Simulation summary

compound; symmetry; method; total magnetic moment per atom [μ_B/atom]
Mn₃V₂; I4/mmm; DFT-r2SCAN; 0.00